DFT results

[r2SCAN] MnAlCr4S8 (F-43m): enthalpy of formation = -1.09 eV atom⁻¹
[r²SCAN+rVV10] rhombohedral zinc indium sulfide: enthalpy of formation = -0.76 eV atom⁻¹
[r2SCAN] NaZnAs (sodium zinc arsenide) (P4/nmm): enthalpy of formation = -0.54 eV atom⁻¹
[r2SCAN] MgGe(SO4)3 (R3c): enthalpy of formation = -1.66 eV atom⁻¹
[r2SCAN] SrBi2Ta2O9 (Aea2): enthalpy of formation = -2.60 eV atom⁻¹
[r2SCAN] Ca2MgCrN4 (calcium magnesium chromium nitride) (Pmn2_1): enthalpy of formation = -0.97 eV atom⁻¹
[r2SCAN] K2Zn3O4 (potassium zinc oxide) (C2/c): enthalpy of formation = -1.59 eV atom⁻¹
[r²SCAN+rVV10] Cl2HgO2Pb2 (C2/m): enthalpy of formation = -1.21 eV atom⁻¹
[r2SCAN] Ag2Cr3TaS8 (silver chromium tantalum sulfide) (R-3m): enthalpy of formation = -0.89 eV atom⁻¹
[r2SCAN] Sc2AsSe (P63/mmc): enthalpy of formation = -1.77 eV atom⁻¹
[r2SCAN] LaZn2PN4 (I-42m): enthalpy of formation = -0.87 eV atom⁻¹
[r²SCAN+U] Ni2InTaO6 (nickel indium tantalum oxide) (R3): enthalpy of formation = -2.09 eV atom⁻¹